{"formula": "reconstructed OH-terminated amorphous Al2O3 surface with 1.8 HF/nm² added", "case": "recoil ejection of AlF2 from the surface, kick along the outward normal to the group AlF2 as a whole, which has 2 Al-O bonds to the surface and whose Al lies 1.68 Å below the highest atom, 1.11 nm² cell at 0 K", "xc": "RPBE on r2SCAN geometries", "remark": "not checked against measurements; a learned potential made the glass", "energy cost of removing a neutral AlF2 group with both fragment and surface held rigid [eV]": 6.97}